crystal & case & method & remark & result \\
\hline
freestanding (001)-oriented HfO2 thin film 6 cation layers thick, cut from the ferroelectric orthorhombic Pca2_1 phase & polar axis along c, under +3% biaxial strain, clean surfaces labeled by the as-cut polarization & r2SCAN on r2SCAN+rVV10 geometries & not checked against measurements; the film left that phase as it relaxed, and what it became depends on the search & surface excess energy per unit area, averaged over both sides and referenced to the equally strained crystal 1.496 J m⁻²; energy difference ΔE relative to the undeformed monoclinic (P21/c) bulk crystal 564.6 meV per cation; ΔE_vac (P+ surface minus P− surface) 0.00 eV \\
freestanding (001)-oriented ZrO2 thin film 8 cation layers thick, cut from the ferroelectric orthorhombic Pca2_1 phase & polar axis [001], no adsorbates, faces labeled by the initial (as-cut) polarization direction & HSE06 on r2SCAN+rVV10 geometries & not checked against measurements; the film left that phase as it relaxed, and what it became depends on the search & surface excess energy per unit area relative to the parent crystal, averaged over both sides 1.333 J m⁻²; energy measured from that of the bulk P21/c monoclinic structure 340.3 meV per cation; ΔE_vac (P+ surface minus P− surface) -0.05 eV \\
freestanding (101)-oriented Hf0.5Zr0.5O2 thin film 8 cation layers thick, cut from the ferroelectric orthorhombic Pca2_1 phase & polar axis along c, alternating Hf and Zr planes, 3 H2O adsorbed per 37 Å² surface cell on each side & r2SCAN+rVV10 & not checked against measurements; includes the effect of the field from its faces' net charge; it may have no barrier to the lower form; only metastable & slab energy in excess of the bulk crystal and free H2O at 0 K, divided by the total area of both surfaces 0.105 J m⁻²; formation energy relative to monoclinic P21/c bulk and gas-phase H2O at 0 K 68.9 meV per cation; ΔE above the lowest-energy configuration found for the same film 28 meV per cation \\